DFT results

Formula & Space group & Method & Result \\
\hline
orthorhombic Pt5In & Cmmm, no. 65 & r2SCAN & ΔEf -0.28 eV atom⁻¹ \\
Ga2GeS & I-42d & GW (G₀W₀@r²SCAN) & theoretical direct band gap 1.62 eV; quasiparticle weight at the valence band maximum 0.77; Z_CBM 0.78; theoretical band gap including spin-orbit coupling 1.60 eV; theoretical lowest direct energy gap with spin–orbit effects 1.60 eV \\
C14H18MgO & C2/c & r²SCAN+rVV10 shifted to the HSE06 gap & index of refraction at 10° to the a-axis for a wavelength of 589 nm 1.66; refractive index at 589 nm for light polarized along b 1.78; index of refraction at 589 nm for light polarized 18° from the c-axis 1.80 \\
CaLa2As2 & P4/mbm & r²SCAN+rVV10 & reflectance at a wavelength of 450 nm 36 %; reflectance at a wavelength of 550 nm 33 %; reflectance at a wavelength of 633 nm 34 %; reflectance at a wavelength of 650 nm 35 % \\
orthorhombic BaAlSn & Pnma, no. 62 & r2SCAN & plasma frequency 2.54 eV; RMS Fermi velocity 5.54 ×10⁵ m/s; bulk resistivity × electron mean free path 44.7 ×10⁻¹⁶ Ω m²; lowest Drude plasma frequency 1.86 eV; ωp,max 2.82 eV; product of resistivity and electron mean free path along the most favourable axis 36.5 ×10⁻¹⁶ Ω m² \\
monoclinic PbCrSeO6 & C2, no. 5 & r2SCAN & n-type DOS effective mass 8.2 m₀; effective conduction band density of states (300 K) 5.9e+20 cm⁻³; energy of the next same-spin conduction band above the lowest conduction band 1.04 eV; hole effective mass mp* 4.8 m₀; hole DOS effective mass 6.1 m₀; effective DOS Nv (T = 300 K) 3.8e+20 cm⁻³ \\
tetragonal ZrTa2N & P4/nmm, no. 129 & r2SCAN & real relative permittivity (n² − k²) at 633 nm -6.9; imaginary part of the dielectric function at 633 nm 15 \\
SrNiZn3 & Pm-3m & r2SCAN & volume-normalized absorption cross section of a small nanosphere in water (400–700 nm) 13 μm²/μm³; volume-normalized absorption cross section of a small nanosphere in water (700–1350 nm) 7.6 μm²/μm³ \\